Task: estimate the GGA-PBEsol result for ordered ScPtGa1.5Al0.5 (010) (Cm) (6.3 Å thick).
Answer: electron work function 4.40 eV

Task: estimate the PBEsol+DMFT result for Al6Ga2Fe (P-62m).
Answer: largest local d moment surviving at long times in the paramagnet 0.350 μ_B, maximum equal-time d-shell moment 1.631 μ_B and QP mass enhancement 1.408